bare RuAl(110) surface, F atom (bonded to W, and to Al of the surface; F-W 2.18 Å, F-surface Al 1.86 Å; one of 2 alike) of intact adsorbed WF6, coverage = 1.00/nm2
functional: PBEsol ΔSCF on r2SCAN+rVV10 geometries
remark: not checked against measurements; partly dissociated, with a bond stretched by over 18%; at best metastable, as a reacted form is lower
F 1s binding energy shift relative to F bonded to W in gas-phase WF6 (work function of the adsorbate-free surface added): -3.94 eV

As in place of one Mo atom 4.0 Å below the stepped Mo(321) surface
functional: RPBE on rescaled rev-vdW-DF2 geometries
remark: the same calculation in rev-vdW-DF2 missed its lab check on pure metals
ΔE_sub (As from AsH3(g) − 3/2 H2(g), Mo to Mo(s)): 0.19 eV

gas-phase dissociation SiF2(OtBu)⁻ → SiF2⁻ + OtBu
functional: ωB97M-V//ωB97X-D3(BJ)
remark: not checked against measurements
dissociation energy at 0 K: 4.64 eV

B13C2 (R-3m)
functional: r2SCAN+rVV10//rev-vdW-DF2
remark: not checked against measurements
ΔG_f(200 °C), harmonic approximation: -0.103 eV atom⁻¹
ΔG_f(300 °C), harmonic approximation: -0.104 eV atom⁻¹
ΔG_f(400 °C), harmonic approximation: -0.105 eV atom⁻¹